With PBE, we obtain for a sheet of Ta2Se3S a mean nearest-neighbour (NN) spacing of 2.538 angstrom, a height difference Δz between the highest and lowest atoms of 3.414 angstrom, a cell parameter a of 3.438 angstrom, a cell length b of 5.968 angstrom and a mean distance between the tantalum site and the 6 closest atoms of 2.582 angstrom.
With PBEsol, we obtain for BiGaN2 [P4/mmm, No. 123] a theoretical density of 9.387 g/cc, a mean nearest-neighbour (NN) spacing of 2.369 angstrom, a cell parameter a of 3.384 angstrom, a lattice parameter c of 4.738 angstrom and a mean distance between the bismuth site and the 6 closest atoms of 2.385 angstrom.
Calculations on Mg2Cu2SiGeO8 [Imm2, No. 44] with MACE-MPA-0 (machine-learned potential) (remark: without LO-TO splitting) yield a highest optical phonon frequency at Γ of 759 cm⁻¹.
Calculations on CdZnSiO4 [Pmc21, No. 26] (at 4 GPa) with SevenNet-0 (machine-learned potential) yield a cell volume per atom of 10 Å³/atom.